- H loss from SiH$_2$I$_2$* to give SiHI$_2$* and H* on the Si-terminated (112) facet of tetragonal-phase MoSi$_2$ already carrying 6.5 Br adatoms per nm², supercell area of 1.24 nm²: harmonic transition-state theory on r2SCAN+rVV10//rev-vdW-DF2 (remark: the same calculation in rev-vdW-DF2 missed its lab check on clean surfaces' barriers; the surface itself rearranges; the layer has a lower arrangement that the search missed; the layer rearranges into a higher form than its reference, and a lower one may exist) log10 k$_f$(200 °C) in s⁻¹ -2.5, log10 k$_f$(300 °C) in s⁻¹ 0.2, log10 k$_f$(400 °C) in s⁻¹ 2.1